Simulation summary

W3Ge2Si4 in I4/mmm, tetragonal, under biaxial strain of +1.5% in the (001) plane / PBEsol / density of states within about 0.2 eV of the Fermi energy 0.133 states/eV per atom / energy relative to the unstrained structure 9.177 meV/atom / average in-plane stress (tensile positive) 7.012 GPa
Ge3Si5 in Amm2, -1.6% uniaxial strain along [010] / SevenNet-l3i5 (machine-learned potential) / V/N 21.4 Å3/atom
ZrHfSeS3O2, free-standing 2D crystal, +1% in-plane biaxial strain / PBE (remark: doubtful) / valence band maximum below the vacuum level 5.38 eV
Ni4SiTi3 in Pm, monoclinic / PET-OMat-S (machine-learned potential) / formation enthalpy -0.47 eV per atom
2H-aluminum nitride / PBE0 / calculated band gap 6.27 eV; vs measured: band gap 5.9 eV (hexagonal, 293 K)
Al3BN4 in P-43m / r2SCAN+D3(BJ) / calculated smallest valence-to-conduction band gap at the same k-point 4.021 eV
Mg2SnGeO6 in R3, +1.6% uniaxial strain along [1-100] / PBEsol / mean strain normal to the load axis -0.449 %
CsCl-type RuSi in Pm-3m / PET-MAD-S 1.6 (machine-learned potential) / V/N 12.4 Å3/atom